Calculations on Ge2Si7C (R3m) with DFT (PBEsol) yield a D(E) averaged from about 0.2 eV below to about 0.2 eV above E_F of 0.059 states/eV per atom.
Calculations on Ru₃Ta₄ (P6/mmm) with v2-sregTM yield a D(E) averaged from about 0.2 eV below to about 0.2 eV above E_F of 1.440 states/eV per atom.
Calculations on Hf3C2 (P4/mbm) with MS1 (remark: doubtful) yield a D(E) averaged from about 0.2 eV below to about 0.2 eV above E_F of 0.574 states/eV per atom.
With r2SCAN+rVV10, we obtain for In₅Ni₄ (I4/mmm) a D(E) averaged from about 0.2 eV below to about 0.2 eV above E_F of 0.521 states/eV per atom.
With WC, we obtain for TaNbGe (I4/mmm) a D(E) averaged from about 0.2 eV below to about 0.2 eV above E_F of 0.560 states/eV per atom.
Calculations on AgBaCl₆ (R3̄m) with r2SCAN-L yield a D(E) averaged from about 0.2 eV below to about 0.2 eV above E_F of 0.378 states/eV per atom.
With DFT-LDA, we obtain for PtSnNbTe₆ (R3) a D(E) averaged from about 0.2 eV below to about 0.2 eV above E_F of 0.475 states/eV per atom.
With r2SCAN+D3(BJ), we obtain for Re₂WS₂Se₄ (P3m1) a D(E) averaged from about 0.2 eV below to about 0.2 eV above E_F of 0.602 states/eV per atom.
Calculations on germanium monoselenide (P6₃/mmc) (-2.4% (101̄0) biaxial strain) with DFT-LDA yield a D(E) averaged from about 0.2 eV below to about 0.2 eV above E_F of 0.251 states/eV per atom, a mean Fermi speed of 5.210 10⁵ m/s, a total energy per atom referenced to zero strain of 8.781 meV per atom and an average in-plane stress (tensile positive) of -2.890 GPa.
With DFT-LDA, we obtain for Lu2WMo (P4mm) (-3% biaxial strain in the (100) plane) a D(E) averaged from about 0.2 eV below to about 0.2 eV above E_F of 0.847 states/eV per atom and a mean Fermi speed of 3.425 10⁵ m/s.
Calculations on Cr₃Ta₂ (I4/mmm) with MS-B86bl yield a D(E) averaged from about 0.2 eV below to about 0.2 eV above E_F of 0.694 states/eV per atom.
Calculations on Al₃HfC₂N₂ (C2/m) with r2SCAN meta-GGA yield a D(E) averaged from about 0.2 eV below to about 0.2 eV above E_F of 0.247 states/eV per atom.